Q: What does HSE06 give for Fe3Co3NiPt (space group C2/m) (remark: doubtful: it relaxed to a cell whose proportions differ from the given one's by over 8%)?
A: The cell volume per atom is 13 A^3/atom.

Task: estimate the PBEsol result for HfAuCuIn (space group F-43m).
Answer: cell volume per atom 17 A^3/atom

Task: estimate the r²SCAN+D3(BJ)-ATM result for SrInN (space group P4/nmm).
Answer: cell volume per atom 21 A^3/atom

Q: What does MACE-MPA-0 (machine-learned potential) give for Co4Cu5AgAl4 (space group P-1)?
A: The cell volume per atom is 12 A^3/atom.

Q: What does PBEsol give for Ag₂Au₆InSb (space group C2)?
A: The cell volume per atom is 18 A^3/atom.

Task: estimate the r2SCAN result for Pd₃RhNi₄As₂P₂ (space group I4mm).
Answer: cell volume per atom 13 A^3/atom

Q: What does HSE06+D3 give for Y₆C₃Br₄Cl₂ (space group P1̄)?
A: The cell volume per atom is 23 A^3/atom.

Q: What does SevenNet-0 (machine-learned potential) give for ordered Mn₂IrRh₂PtAl₀.₅Ga₁.₅ (space group Fmm2)?
A: The cell volume per atom is 14 A^3/atom.